First-principles data

[WC] Pt₃Zr₃GeSi₂ (Imm2, orthorhombic) (remark: doubtful: it includes the strain energy of another functional's geometry): formation energy = -1.0 eV per atom
[DFT (PBEsol)] Ba₄PoTe₃ (Pm-3m, cubic): formation energy = -1.7 eV per atom
[hybrid DFT (HSE06)] InPdTi₆ (Pm-3, cubic): formation energy = -0.2 eV per atom
[PET-OMat-S (machine-learned potential)] AlGa₃P₃Sb (R3m, rhombohedral): formation energy = -0.3 eV per atom
[DFT (r2SCAN)] MgLu3O (Pmmm): formation energy = -1.2 eV per atom
[DFT (r2SCAN)] InGa2PAs2 (P3m1): formation energy = -0.4 eV per atom
[DFT (r2SCAN)] LaTaNbIr2 (I-4m2): formation energy = -0.7 eV per atom
[DFT (r2SCAN)] Al₄GaInSb₆ (P3m1, trigonal): formation energy = -0.2 eV per atom
[DFT (PBEsol)] Ga₅P₃Sb₂ (I-4m2, tetragonal): formation energy = -0.2 eV per atom
[r²SCAN+rVV10] Hf2N2Se (P63/mmc) (remark: doubtful: it includes the strain energy of another functional's geometry): formation energy = -2.0 eV per atom
[TM] BaGeP₂Se₈ (C2/m, monoclinic): formation energy = -0.4 eV per atom
[DFT-LDA] AgLiZr (P4/nmm, tetragonal): formation energy = 0.0 eV per atom
[TM] Ti2V3Pd (R-3m): formation energy = -0.1 eV per atom
[r²SCAN-L] VBa₂SbO₆ (Fm-3m, cubic): formation energy = -2.5 eV per atom
[SCAN] LiCdP (R-3m): formation energy = -0.5 eV per atom
[DFT (r2SCAN)] Al₃In₄As₂Sb₅ (R3m, rhombohedral): formation energy = -0.3 eV per atom
[DFT (PBEsol)] GaKPH (P3m1, trigonal): formation energy = -0.4 eV per atom
[DFT (PBEsol)] Pd4Te (P-421c): formation energy = -0.2 eV per atom
[hybrid DFT (HSE06)] Au₃PS₄ (P-43m, cubic): formation energy = 0.0 eV per atom
[hybrid DFT (HSE06)] TiAuZn4 (P6/mmm) (remark: doubtful: it includes the strain energy of another functional's geometry): formation energy = -0.2 eV per atom
[PET-OMAD-S (machine-learned potential)] Ga₃CuY₂ (Cm, monoclinic): formation energy = -0.7 eV per atom
[DFT (r2SCAN)] HfTi2Zn (P4/mmm): formation energy = -0.1 eV per atom
[PET-MAD-S 1.6 (machine-learned potential)] MgPb₃S₃Se (R3m, rhombohedral): formation energy = -0.9 eV per atom
[vdW-DF-cx] Rh₂CuTi₃ (P4/mmm, tetragonal) (remark: doubtful: it includes the strain energy of another functional's geometry): formation energy = -0.5 eV per atom